DFT results

atomic Sn incorporated interstitially in silicon-rich a-SiN:H ([H] = 13 at.%), charge +2, Fermi level at mid-gap, mean over cells' lowest sites | DD-PBE0 on r2SCAN geometries (remark: not checked against measurements; the glass is a bond-switching model) | solution energy (against a free Sn atom): 0.04 eV
orthorhombic TiSi2 (#63), Cr at an interstitial site | DFT-r2SCAN (remark: not checked against measurements) | solution energy (against bulk Cr): 2.09 eV
tetragonal NbAl3 (#139), S at a vacancy trap on the Nb sublattice, S next to 8 Al, including the vacancy's formation, S taken from H2S with release of H2, removed Nb referred to the pure element | r2SCAN+rVV10 on rescaled r2SCAN geometries (remark: not checked against measurements) | solution energy (without zero-point energy): 2.50 eV | solution energy (with zero-point energy from r2SCAN): 2.42 eV
hexagonal NbSi2 (#180), substitutional Na impurity at the Nb site | optB86b-vdW on r2SCAN geometries (remark: not checked against measurements) | solution energy (against bulk Na and bulk Nb): 3.91 eV
a-GeS2, one CO2 molecule, at one cell's lowest site, centred 2.73 Å from the nearest atom of the undisturbed glass, closest contact O to S 2.97 Å | PBE0-D3(BJ) on r2SCAN+rVV10 geometries (remark: not checked against measurements; a learned potential made the glass) | solution energy (from the free gas, negative if bound): -0.28 eV
hexagonal Ti5Si3 (#193), substitutional Fe impurity at the Ti site, the lowest of the inequivalent sites | PBEsol on r2SCAN geometries (remark: not checked against measurements) | solution energy (against bulk Fe and bulk Ti): 0.61 eV
RhAl (Pm-3m), Ti on Rh's site | optB86b-vdW on r2SCAN geometries (remark: not checked against measurements) | solution energy (against bulk Ti and bulk Rh): 2.25 eV
Ti2AlN (P63/mmc), Ge on N's site | DFT-r2SCAN (remark: not checked against measurements) | solution energy (against bulk Ge and N2): 6.48 eV
amorphous La2Si2O7, one H2O molecule, at one cell's lowest site, centred 2.14 Å from the nearest atom of the undisturbed glass, closest contact H to O 1.52 Å | rev-vdW-DF2 on r2SCAN+rVV10 geometries (remark: not checked against measurements; a learned potential made the glass; bonds of the glass change; for the intact gas, which may also react with the glass; a lower site may be missing) | solution energy (from the free gas, negative if bound): -0.77 eV
WN (Pm-3m), interstitial Pd | optB86b-vdW on r2SCAN geometries (remark: not checked against measurements; it pushes an atom of W off its site) | solution energy (against bulk Pd): 3.57 eV
an extra Co atom in silicon-rich hydrogenated amorphous silicon nitride (SiN:H) with 13% H, charge +1, Fermi level at mid-gap, mean over cells' lowest sites | r2SCAN+rVV10 on r2SCAN geometries (remark: not checked against measurements; the glass is a bond-switching model; the glass settled further in some cells) | solution energy (against bulk Co): 1.43 eV | solution energy (against a free Co atom): -3.46 eV
interstitial Bi in amorphous La2O3, charge +1, Fermi level at mid-gap, mean over cells' lowest sites | DFT-r2SCAN (remark: not checked against measurements; a learned potential made the glass; the glass settled further in some cells) | solution energy (against bulk Bi): 0.13 eV | solution energy (against a free Bi atom): -2.15 eV
ZrB2 (P6/mmm), Os on Zr's site | optB86b-vdW on r2SCAN geometries (remark: not checked against measurements; may not be converged with the cell's size) | solution energy (against bulk Os and bulk Zr): 5.12 eV
an extra Ag atom in amorphous Mo2C, relaxed from the largest voids, mean over sites | PBEsol on r2SCAN geometries (remark: not checked against measurements; a learned potential made the glass) | solution energy (against bulk Ag): 2.32 eV
tetragonal Nb4N3 (#139), substitutional Pt impurity at the Nb site, the lowest of the inequivalent sites | PBEsol on r2SCAN geometries (remark: not checked against measurements) | solution energy (against bulk Pt and bulk Nb): 3.30 eV
hexagonal MoP (#187), substitutional Sn impurity at the Mo site | PBEsol on r2SCAN geometries (remark: not checked against measurements) | solution energy (against bulk Sn and bulk Mo): 4.97 eV
a-TiO2, one triplet O2 molecule, at one cell's lowest site, centred 2 Å from the nearest atom of the undisturbed glass, closest contact O to O 2.34 Å | r2SCAN+rVV10 (remark: not checked against measurements; a learned potential made the glass; the search can miss sites where the gas takes an electron or reacts) | solution energy (from the free gas, negative if bound): 0.76 eV | zero-point correction to the solution energy: 0.05 eV
a-TiSi2O6, one H2O molecule, at one cell's lowest site, centred 2.09 Å from the nearest atom of the undisturbed glass, closest contact H to O 1.61 Å | rev-vdW-DF2 on r2SCAN+rVV10 geometries (remark: not checked against measurements; a learned potential made the glass; bonds of the glass change) | solution energy (from the free gas, negative if bound): -1.38 eV
cubic ScAl (#221), substitutional vanadium impurity at the Sc site, rich limits set by the pure elements or spontaneous vacancies, ignoring other compounds | PBEsol on r2SCAN geometries (remark: not checked against measurements) | solution energy (Sc-rich, V from bulk V): 1.54 eV | solution energy (Al-rich, V from bulk V): 0.61 eV
cubic Ta (#229), Li at an interstitial site | PBEsol on r2SCAN geometries (remark: not checked against measurements) | solution energy (against bulk Li): 4.21 eV
cubic OsAl (#221), substitutional Mo impurity at the Os site | PBEsol on r2SCAN geometries (remark: not checked against measurements) | solution energy (against bulk Mo and bulk Os): 0.81 eV
a-Nb2O5, one N2 molecule, at one cell's lowest site, centred 1.13 Å from the nearest atom of the undisturbed glass, closest contact N to O 2.66 Å | PBE0-D3(BJ) on r2SCAN+rVV10 geometries (remark: not checked against measurements; a learned potential made the glass; bonds of the glass change; the energy may include a settling of the glass) | solution energy (from the free gas, negative if bound): -0.74 eV
Ti2CN (I41/amd), Au on N's site, an ordered alloy | optB86b-vdW on r2SCAN geometries (remark: not checked against measurements) | solution energy (against bulk Au and N2): 7.39 eV
an extra Zr atom in amorphous Ru46W28N26, relaxed from the largest voids, mean over sites | RPBE on r2SCAN geometries (remark: not checked against measurements; a learned potential made the glass) | solution energy (against bulk Zr): -1.78 eV
tetragonal TiAlN2 (#141), Br at a vacancy trap on the Al sublattice, Br next to 6 N and 3 Ti and 1 Al, one Ti atom moved from its own site to a site of Al, including the vacancy's formation, Br taken from Br2 gas, removed Al referred to the pure element | r2SCAN+rVV10 on rescaled r2SCAN geometries (remark: not checked against measurements) | solution energy (without zero-point energy): 8.70 eV | solution energy (with zero-point energy from r2SCAN): 8.74 eV
trigonal Nb2N (#162), substitutional Ge impurity at the N site, the lowest of the inequivalent sites, rich limits set by the pure elements or spontaneous vacancies, ignoring other compounds | PBEsol on r2SCAN geometries (remark: not checked against measurements) | solution energy (Nb-rich, Ge from bulk Ge): 2.45 eV | solution energy (N-rich, Ge from bulk Ge): 5.66 eV
orthorhombic RhSi (#62), substitutional Mn impurity at the Si site, rich limits set by the pure elements or spontaneous vacancies, ignoring other compounds | RPBE on r2SCAN geometries (remark: not checked against measurements) | solution energy (Rh-rich, Mn from bulk Mn): 0.59 eV | solution energy (Si-rich, Mn from bulk Mn): 2.17 eV
trigonal Ni2Al3 (#164), substitutional Y impurity at the Ni site, rich limits set by the pure elements or spontaneous vacancies, ignoring other compounds | PBEsol on r2SCAN geometries (remark: not checked against measurements) | solution energy (Ni-rich, Y from bulk Y): 3.20 eV | solution energy (Al-rich, Y from bulk Y): 1.64 eV
interstitial Co in a-SiCN:H with 21 at.% H, charge +2, Fermi level at mid-gap, mean over cells' lowest sites | PBEsol on r2SCAN geometries (remark: not checked against measurements; the glass is a bond-switching model; the guest binds to a flaw of the glass in some cells; the glass settled further in some cells; this method may prefer other sites) | solution energy (against bulk Co): 2.68 eV | solution energy (against a free Co atom): -3.14 eV
cubic Nb (#229), Mn on a lattice site | optB86b-vdW on r2SCAN geometries (remark: not checked against measurements) | solution energy (against bulk Mn): 0.29 eV
orthorhombic NiSi (#62), substitutional Ca impurity at the Ni site, rich limits set by the pure elements or spontaneous vacancies, ignoring other compounds | PBEsol on r2SCAN geometries (remark: not checked against measurements) | solution energy (Ni-rich, Ca from bulk Ca): 4.37 eV | solution energy (Si-rich, Ca from bulk Ca): 3.19 eV
interstitial Co in amorphous BN with sp²-hybridized bonding, charge +2, Fermi level at mid-gap, mean over cells' lowest sites | DD-PBE0 on r2SCAN geometries (remark: not checked against measurements; the glass is a bond-switching model; the glass settled further in some cells) | solution energy (against a free Co atom): -2.28 eV